Mg6In2N in No. 225, (111) facet, 20.4 Å film | DFT-LDA (remark: doubtful: it includes the strain energy of another functional's geometry) | specific surface energy 0.7 J/m^2
PtAu8Ag6 in No. 148, (10-11) facet, 11.7 Å film | PET-OMAD-S (machine-learned potential) | specific surface energy 1.1 J/m^2
CuGeSiP3 in No. 8, (010) facet, 7.5 Å film | HSE06 hybrid DFT (remark: doubtful: it includes the strain energy of another functional's geometry) | specific surface energy 0.8 J/m^2
Ag5Cu4 in No. 69, (010) facet, 4.0 Å film | r2SCAN meta-GGA | specific surface energy 1.2 J/m^2
Fe2PtPdNi2 in No. 123, (101) facet, 10.2 Å film | EAM (force field) | specific surface energy 2.1 J/m^2
Y4IrAg3 in P4/mmm, (110) surface, 12.4 Å film | vdW-DF-C09 (remark: doubtful: it includes the strain energy of another functional's geometry) | specific surface energy 1.4 J/m^2
CaAg3In in No. 107, (100) facet, 4.1 Å film | HSE06 hybrid DFT (remark: doubtful: it includes the strain energy of another functional's geometry) | specific surface energy 0.7 J/m^2
Nb8Au in I4/mmm, (100) surface, 9.7 Å film | r2SCAN meta-GGA | specific surface energy 2.9 J/m^2
Sr2Ni4GeSi in No. 164, (10-10) facet, 7.0 Å film | PET-OMat-S (machine-learned potential) | specific surface energy 1.3 J/m^2
orthorhombic gersdorffite (NiAsS), (010) facet, 11.2 Å film | HSE06 hybrid DFT (remark: doubtful: it includes the strain energy of another functional's geometry) | specific surface energy 0.6 J/m^2
Tl2Cu2HfS4 in C2/m, (010) surface, 3.7 Å film | r2SCAN meta-GGA | specific surface energy 0.4 J/m^2
Sr3In4Al2 in C2/m, (010) surface, 7.3 Å film | vdW-DF (remark: doubtful: it includes the strain energy of another functional's geometry) | specific surface energy 0.7 J/m^2